At the r²SCAN+rVV10 level, rock-salt ThSe (100) on top of hexagonal MoN (10-10) shows an interfacial work of separation of 2.91 J m⁻², a minimum distance across the interface d_min of 2.46 Å and a work function difference (ThSe minus MoN) of -1.38 eV. According to r²SCAN+rVV10, P-AuBr (001) on top of orthorhombic MoO3 (100) has an interfacial work of separation of 0.154 J m⁻², a minimum distance across the interface d_min of 2.99 Å and an interface dipole potential of -1.16 eV. At the r²SCAN+rVV10 level, rhombohedral RbLaO2 (10-14) on top of trigonal Pr2O2S (01-11) shows an interfacial work of separation of 0.830 J m⁻², a minimum distance across the interface d_min of 2.43 Å and an interface dipole potential of -1.66 eV. At the r²SCAN+rVV10 level, rhombohedral RbYS2 (10-14) on top of SiO2 (100) [I-42d] shows an interfacial work of separation of 0.601 J m⁻², a minimum distance across the interface d_min of 2.13 Å and an interface dipole potential of -2.10 eV. According to r²SCAN+rVV10, tetragonal Ti4O5 (001) on top of cubic ScPt3 (100) has an interfacial work of separation of 3.93 J m⁻², a minimum distance across the interface d_min of 2.38 Å and a work function difference (Ti4O5 minus ScPt3) of -3.15 eV. At the r²SCAN+rVV10 level, pyrochlore Bi2Ir2O7 (110) on top of orthorhombic Fe3Al2Si4 (010) shows an interfacial work of separation of 4.39 J m⁻², a minimum distance across the interface d_min of 1.77 Å and a work function difference (Bi2Ir2O7 minus Fe3Al2Si4) of 0.209 eV. According to r²SCAN+rVV10, cubic K2Se (111) on top of trigonal La2O3 (0001) has an interfacial work of separation of 0.258 J m⁻², a minimum distance across the interface d_min of 2.69 Å and an interface dipole potential of -1.08 eV. According to r²SCAN+rVV10, P63/mmc Zr(0001) on P63/mmc Sr(0001) has an interfacial work of separation of 1.69 J m⁻², a minimum distance across the interface d_min of 3.23 Å and a work function difference (Zr minus Sr) of 1.57 eV. At the r²SCAN+rVV10 level, cubic LaS (100) on top of hexagonal Co (0001), coincidence cell 3 shows an interfacial work of separation of 1.97 J m⁻², a minimum distance across the interface d_min of 2.42 Å and a work function difference (LaS minus Co) of -3.05 eV. At the r²SCAN+rVV10 level, Fddd BaAu2P4(111) on I-42d CuInSe2(103) shows an interfacial work of separation of 1.11 J m⁻², a minimum distance across the interface d_min of 2.23 Å and an interface dipole potential of -0.998 eV. According to r²SCAN+rVV10, cubic CdSe (110) on top of orthorhombic Pb2OClF (001) has an interfacial work of separation of 0.447 J m⁻², a minimum distance across the interface d_min of 2.30 Å and an interface dipole potential of 0.514 eV. At the r²SCAN+rVV10 level, α-V2C (111) on top of cubic TiN (100) shows an interfacial work of separation of 3.27 J m⁻², a minimum distance across the interface d_min of 1.89 Å and a work function difference (V2C minus TiN) of 0.957 eV.